Simulation summary

According to DFT-r2SCAN, CdMg2Te4Zn (Pm) has a lowest optical phonon at the zone centre (negative if imaginary) of 34.11 cm⁻¹, a mean electronic relative permittivity of 6.108 and a long-wavelength refractive index (mean over directions) of 2.471.